DFT results

VPd3 (Pm-3m) by PBEsol+DMFT → largest lasting moment of a d shell in the paramagnet 1.693 μB, largest instantaneous moment of a d shell 2.425 μB, mass enhancement of the quasiparticles 2.528
Ti3Sb (Pm-3m) by PBEsol+DMFT → largest lasting moment of a d shell in the paramagnet 0.376 μB, largest instantaneous moment of a d shell 1.699 μB, mass enhancement of the quasiparticles 1.377
NbVO₄ (010) (No. 60), 5.7 Å thick layer by PBEsol+DMFT → largest lasting moment of a d shell in the paramagnet 1.897 μB, largest instantaneous moment of a d shell 2.122 μB
PdPtFe₃Mn (110) (No. 25), 4.3 Å thick layer by PBEsol+DMFT → largest lasting moment of a d shell in the paramagnet 4.043 μB, largest instantaneous moment of a d shell 4.118 μB
CoLa (No. 194), substitutional Au on the Co site, 1/16 substitution by PBEsol+DMFT → largest lasting moment of a d shell in the paramagnet 0.452 μB, largest instantaneous moment of a d shell 1.477 μB
Cu₂Ni₂MoNb₃ (No. 99) by PBEsol+DMFT → largest lasting moment of a d shell in the paramagnet 0.183 μB, largest instantaneous moment of a d shell 1.784 μB, mass enhancement of the quasiparticles 1.197
Mn3Cu4Ge2 (P-62m), Si substituting for Ge, 1 in 6 by PBEsol+DMFT → largest lasting moment of a d shell in the paramagnet 2.942 μB, largest instantaneous moment of a d shell 3.225 μB
L12 Fe₃Ge, substitutional Pb on the Ge site, 1/8 substitution by PBEsol+DMFT → largest lasting moment of a d shell in the paramagnet 1.833 μB, largest instantaneous moment of a d shell 2.351 μB
stannite copper cadmium germanium selenide (No. 121), substitutional Nb on the Cd site, 1/4 substitution by PBEsol+DMFT → largest lasting moment of a d shell in the paramagnet 0.593 μB, largest instantaneous moment of a d shell 1.767 μB
VZrHf₂S₈ (No. 10) by PBEsol+DMFT → largest lasting moment of a d shell in the paramagnet 1.068 μB, largest instantaneous moment of a d shell 1.911 μB
VMnCsCl₆ (No. 149) by PBEsol+DMFT → largest lasting moment of a d shell in the paramagnet 4.859 μB, largest instantaneous moment of a d shell 4.873 μB
CoHf₆Se₂ (No. 157) by PBEsol+DMFT → largest lasting moment of a d shell in the paramagnet 0.083 μB, largest instantaneous moment of a d shell 1.442 μB
InFe₂Zr₂ (No. 127) by PBEsol+DMFT → largest lasting moment of a d shell in the paramagnet 1.087 μB, largest instantaneous moment of a d shell 2.016 μB
V3Mn4Si (R-3m) by PBEsol+DMFT → largest lasting moment of a d shell in the paramagnet 0.360 μB, largest instantaneous moment of a d shell 1.931 μB
Cu₂Ca₄S₅O (No. 12) by PBEsol+DMFT → largest lasting moment of a d shell in the paramagnet 0.000 μB, largest instantaneous moment of a d shell 0.404 μB
Co7P4 (P-6m2), neutral H interstitial, 33-atom cell by PBEsol+DMFT → largest lasting moment of a d shell in the paramagnet 0.581 μB, largest instantaneous moment of a d shell 1.470 μB